formula, system, functional, effective coordination number of Hf, mean bond length of Hf [Å], effective coordination number of Zr, mean bond length of Zr [Å], effective coordination number of O, mean bond length of O [Å]
polar orthorhombic Hf0.5Zr0.5O2 (space group Pca2₁), "coherent with the (101) plane of the polar phase at +3% biaxial strain, in its own most stable orientation, one SQS supercell (Hf16Zr16O64)", r²SCAN+rVV10, 6.6, 2.145, 6.5, 2.154, 3.3, 2.151
polar orthorhombic (Pca21) Hf0.5Zr0.5O2 with uncompensated vacancies on 3.12% of the O sites, "clamped to the polar phase's (001) plane at -2% biaxial strain, in its own lowest orientation, one quasi-random Hf16Zr16O62 cell", r²SCAN+rVV10, 6.7, 2.132, 6.3, 2.140, 3.4, 2.134